{"formula": "am-InGaZnO4", "case": "O atom (bonded to 3 Ga; 2.65 Å from the defect) at an O vacancy (charge +2; the missing O was bonded to 2 Ga and 1 Zn; nearest metals Zn at 1.6 Å, Ga at 2.3 Å, Ga at 2.3 Å, Ga at 2.6 Å and Ga at 3.2 Å)", "xc": "HSE06 on r2SCAN geometries", "remark": "such values missed their lab check; a learned potential made the glass", "quadrupole coupling C_Q of ¹⁷O [MHz]": 4.84}
{"formula": "non-crystalline In-Zn oxide of metal composition In:Zn = 1:2", "case": "O atom (bonded to 2 In and 2 Zn; 3.41 Å from the defect) at an O vacancy (charge +2; the missing O was bonded to 4 In; nearest metals In at 2.1 Å, In at 2.2 Å, In at 2.4 Å, In at 2.8 Å and Zn at 3.0 Å)", "xc": "HSE06 on r2SCAN geometries", "remark": "such values missed their lab check; a learned potential made the glass; includes a lasting rearrangement of the glass", "quadrupole coupling C_Q of ¹⁷O [MHz]": 2.32}
{"formula": "amorphous In-Ga-Zn oxide (In:Ga:Zn = 1:1:4)", "case": "O atom (bonded to 1 Ga and 2 Zn; 3.98 Å from the defect) at an O vacancy holding one H (charge -1; as H on metal; the missing O was bonded to 1 In and 3 Zn; nearest metals Zn at 1.6 Å, Zn at 1.8 Å, In at 2.0 Å, Zn at 2.1 Å and Zn at 3.5 Å)", "xc": "DFT (r2SCAN)", "remark": "such values missed their lab check; a learned potential made the glass; it may ionize in a larger cell; metals trap two of the electrons, and in HSE06 such forms are almost never as stable as charge +1", "quadrupole coupling C_Q of ¹⁷O [MHz]": 5.36, "field-gradient asymmetry η": 0.31}
{"formula": "amorphous InGaZnO_x (In/Ga/Zn molar ratio 3/1/1)", "case": "O atom (bonded to 3 In and 1 Ga; 2.99 Å from the defect) at an O vacancy (charge +2; the missing O was bonded to 2 In and 2 Zn; nearest metals Zn at 2.2 Å, Zn at 2.7 Å, In at 2.9 Å, Ga at 3.1 Å and Ga at 3.1 Å)", "xc": "DFT (r2SCAN)", "remark": "such values missed their lab check; a learned potential made the glass", "quadrupole coupling C_Q of ¹⁷O [MHz]": -2.54, "field-gradient asymmetry η": 0.39}
{"formula": "amorphous InGaZnO_x (In/Ga/Zn molar ratio 1/4/1)", "case": "O atom (bonded to 2 Ga and 1 Zn at 1.87 to 2.04 Å), defect-free, quenched sample 2", "xc": "HSE06 on r2SCAN geometries", "remark": "such values missed their lab check; a learned potential made the glass", "quadrupole coupling C_Q of ¹⁷O [MHz]": 5.89}
{"formula": "amorphous InGaZnO_x (In/Ga/Zn molar ratio 3/1/2)", "case": "O atom (bonded to 2 In, 1 Ga and 1 Zn at 1.97 to 2.25 Å), defect-free, quenched sample 5", "xc": "DFT (r2SCAN)", "remark": "such values missed their lab check; a learned potential made the glass", "quadrupole coupling C_Q of ¹⁷O [MHz]": 2.22, "field-gradient asymmetry η": 0.52}
{"formula": "non-crystalline Ga-Zn oxide of metal composition Ga:Zn = 5:1", "case": "O atom (bonded to 3 Ga; 3.18 Å from the defect) at interstitial H (charge +1; as a hydroxyl; nearest metals Ga at 2.4 Å, Ga at 2.6 Å, Ga at 2.6 Å, Ga at 2.8 Å and Ga at 3.4 Å)", "xc": "DFT (r2SCAN)", "remark": "such values missed their lab check; a learned potential made the glass; includes a lasting rearrangement of the glass", "quadrupole coupling C_Q of ¹⁷O [MHz]": 6.26, "field-gradient asymmetry η": 0.50}
{"formula": "amorphous In-Ga-Zn oxide (In:Ga:Zn = 2:1:2)", "case": "O atom (bonded to 1 In and 3 Zn; 3.81 Å from the defect) at interstitial H (charge +1; as a hydroxyl; nearest metals In at 2.5 Å, In at 2.7 Å, In at 2.8 Å, Zn at 2.8 Å and In at 2.9 Å)", "xc": "LAK on r2SCAN geometries", "remark": "such values missed their lab check; a learned potential made the glass; includes a lasting rearrangement of the glass", "quadrupole coupling C_Q of ¹⁷O [MHz]": -2.42}
{"formula": "amorphous InGaZnO_x (In/Ga/Zn molar ratio 2/1/1)", "case": "O atom (bonded to 2 In and 1 Ga; 2.78 Å from the defect) at interstitial H (charge -1; as a hydroxyl; nearest metals In at 2.8 Å, In at 2.8 Å, In at 2.9 Å, In at 3.0 Å and In at 3.1 Å)", "xc": "DFT (r2SCAN)", "remark": "such values missed their lab check; a learned potential made the glass; it may ionize in a larger cell; metals trap two of the electrons, and in HSE06 such forms are almost never as stable as charge +1; includes a lasting rearrangement of the glass", "quadrupole coupling C_Q of ¹⁷O [MHz]": 5.48, "field-gradient asymmetry η": 0.27}
{"formula": "amorphous In-Ga oxide (In:Ga = 1:1)", "case": "O atom (bonded to 1 In and 2 Ga at 1.82 to 2.18 Å), defect-free, quenched sample 3", "xc": "HSE06 on r2SCAN geometries", "remark": "such values missed their lab check; a learned potential made the glass", "quadrupole coupling C_Q of ¹⁷O [MHz]": 4.87}
{"formula": "amorphous Ga-Zn oxide (Ga:Zn = 1:5)", "case": "O atom (bonded to 1 Ga and 2 Zn; 3.52 Å from the defect) at an O vacancy holding one H (charge +1; as H on metal; the missing O was bonded to 4 Zn; nearest metals Zn at 1.8 Å, Zn at 1.9 Å, Zn at 1.9 Å, Zn at 2.7 Å and Ga at 3.8 Å)", "xc": "DFT (r2SCAN)", "remark": "such values missed their lab check; a learned potential made the glass", "quadrupole coupling C_Q of ¹⁷O [MHz]": -4.30, "field-gradient asymmetry η": 0.72}
{"formula": "amorphous In-Ga-Zn oxide (In:Ga:Zn = 5:1:6)", "case": "O atom (bonded to 1 In and 3 Zn; 3.62 Å from the defect) at an O vacancy holding two H (charge +2; as one H on metal and a hydroxyl; the missing O was bonded to 3 In; nearest metals In at 2.0 Å, In at 2.3 Å, In at 2.6 Å, In at 2.9 Å and In at 3.3 Å)", "xc": "LAK on r2SCAN geometries", "remark": "such values missed their lab check; a learned potential made the glass", "quadrupole coupling C_Q of ¹⁷O [MHz]": 1.47}